DFT results

crystal; symmetry; case; method; remark; result
GaAl2BN4; I-4; biaxial ε∥ = -1%, (001) plane; r²SCAN; -; "E_strained − E_unstrained 2.321 meV/atom; mean in-plane stress σ∥ (positive = tensile) -3.786 GPa"
SiC (silicon carbide); P-6m2; -1% [11-20] uniaxial strain; GFN1-xTB (tight binding); -; "E_strained − E_unstrained 1.731 meV/atom; longitudinal stress in uniaxial tension (+) or compression (−) -3.448 GPa"
ordered Ga0.5Al0.5Se0.5S0.5; P3m1; biaxial ε∥ = -3%, (0001) plane; DFT-LDA; -; "E_strained − E_unstrained 16.53 meV/atom; mean in-plane stress σ∥ (positive = tensile) -4.112 GPa"
MgSe (magnesium selenide); P4_2/mnm; biaxial ε∥ = +0.8%, (100) plane; GGA-PBEsol; -; "E_strained − E_unstrained 0.192 meV/atom; mean in-plane stress σ∥ (positive = tensile) 0.176 GPa"
BaLuO6I; P312; biaxial ε∥ = +1%, (0001) plane; BLYP; -; "E_strained − E_unstrained 1.956 meV/atom; mean in-plane stress σ∥ (positive = tensile) 1.718 GPa"
chalcopyrite-type ZGP; -; biaxial ε∥ = +2.4%, (001) plane; GGA-PBEsol; -; "E_strained − E_unstrained 8.305 meV/atom; mean in-plane stress σ∥ (positive = tensile) 2.940 GPa"
tetragonal rutile stannic oxide; -; applied [100]–[001] shear of +1.5%; PET-OMat-S+D3(BJ) (machine-learned potential); -; "E_strained − E_unstrained 0.775 meV/atom; shear stress τ 1.325 GPa"
foordite (tin niobate); -; -2.4% [100] uniaxial strain; r²SCAN; -; "E_strained − E_unstrained 3.430 meV/atom; longitudinal stress in uniaxial tension (+) or compression (−) -3.487 GPa"
K2NiF4-type Rb2MgF4; I4/mmm; +2% [100] uniaxial strain; AM05; -; "E_strained − E_unstrained 1.053 meV/atom; longitudinal stress in uniaxial tension (+) or compression (−) 1.194 GPa"
Mg3Zn3S2Se4; Cm; +2% [010] uniaxial strain; MACE-MPA-0 (machine-learned potential); -; "E_strained − E_unstrained 1.666 meV/atom; longitudinal stress in uniaxial tension (+) or compression (−) 1.088 GPa"
RbLiGeF6; P312; applied [0001]–[1-100] shear of +3.6%; r²SCAN; -; "E_strained − E_unstrained 0.968 meV/atom; shear stress τ 0.559 GPa"
CuGaCl4; I-4; biaxial ε∥ = +2%, (001) plane; r²SCAN; -; "E_strained − E_unstrained 0.515 meV/atom; mean in-plane stress σ∥ (positive = tensile) 0.154 GPa"
Sc2InN3; P-3m1; biaxial ε∥ = -1.2%, (0001) plane; GGA-PBEsol; -; "E_strained − E_unstrained 5.146 meV/atom; mean in-plane stress σ∥ (positive = tensile) -5.793 GPa"
Ca2Al2Se5; P-3m1; (0001) in-plane biaxial strain of +1.5%, no out-of-plane cell relaxation; rVV10; -; "E_strained − E_unstrained 3.727 meV/atom; mean in-plane stress σ∥ (positive = tensile) 1.452 GPa"
ordered Hf0.25Zr0.5Ti0.25O2; Pm; biaxial ε∥ = +1%, (001) plane; r²SCAN; -; "E_strained − E_unstrained 1.233 meV/atom; mean in-plane stress σ∥ (positive = tensile) 0.997 GPa"
CsPbTlCl6; P312; biaxial ε∥ = +1%, (11-20) plane; MACE-MPA-0 (machine-learned potential); -; "E_strained − E_unstrained 0.392 meV/atom; mean in-plane stress σ∥ (positive = tensile) 0.154 GPa"
alpha-titanium; -; biaxial ε∥ = -1.2%, (10-10) plane; EAM (force field); -; "E_strained − E_unstrained 3.013 meV/atom; mean in-plane stress σ∥ (positive = tensile) -2.308 GPa"
TiGeO4; Cmmm; -1.5% [001] uniaxial strain; BLYP; -; "E_strained − E_unstrained 2.829 meV/atom; longitudinal stress in uniaxial tension (+) or compression (−) -5.797 GPa"
KAsF6 (potassium hexafluoroarsenate); R-3; +1.5% [0001] uniaxial strain; GGA-PBEsol; -; "E_strained − E_unstrained 0.269 meV/atom; longitudinal stress in uniaxial tension (+) or compression (−) 0.358 GPa"
Cd5HgSe4Te2; P3m1; +3% uniaxial strain along [11-20]; r²SCAN; -; "E_strained − E_unstrained 3.254 meV/atom; longitudinal stress in uniaxial tension (+) or compression (−) 1.106 GPa"
Na2HgSe2; I4/mmm; biaxial ε∥ = +0.8%, (001) plane; PET-OMat-S (machine-learned potential); -; "E_strained − E_unstrained 0.517 meV/atom; mean in-plane stress σ∥ (positive = tensile) 0.331 GPa"
Ca3AlO; Pm-3m; +1% [110] uniaxial strain; SOGGA; doubtful: the k-mesh, or the interpolation on it, may be too coarse; "E_strained − E_unstrained 0.565 meV/atom; longitudinal stress in uniaxial tension (+) or compression (−) 0.911 GPa"
bcc potassium metal; -; biaxial ε∥ = +2%, (001) plane; MACE-MPA-0 (machine-learned potential); -; "E_strained − E_unstrained 0.650 meV/atom; mean in-plane stress σ∥ (positive = tensile) 0.060 GPa"
HfSe2; R-3m; +3% biaxial strain in the (0001) plane; rev-vdW-DF2; -; "E_strained − E_unstrained 17.77 meV/atom; mean in-plane stress σ∥ (positive = tensile) 3.535 GPa"